First-principles data

According to transition-state theory on r²SCAN+rVV10 (no better than guessing on published processes), the initial uptake of bis(ethylcyclopentadienyl)ruthenium after the inhibitor trimethoxy(propyl)silane (100 Pa; a layer with a one-molecule gap in each cell wherever it stays) on uncovered Ru(0001) vs. NH2/NH-terminated amorphous Si3N4 (4.3 and 4.3 per nm² respectively) (precursor at 10 Pa) (remark: this method missed its lab check on sticking probabilities; first steps on ideal surfaces, not a film's selectivity; one patch of a glass that a learned potential made; the slab has a lower form; this approach missed its lab check on selectivity; uptake on Si3N4 is rough) has a lg of the substrate-to-substrate uptake rate ratio, Ru(0001) divided by Si3N4, T = 150 °C of 24.2, a lg of the substrate-to-substrate uptake rate ratio, Ru(0001) divided by Si3N4, T = 250 °C of 20.6 and a lg of the substrate-to-substrate uptake rate ratio, Ru(0001) divided by Si3N4, T = 350 °C of 18.1.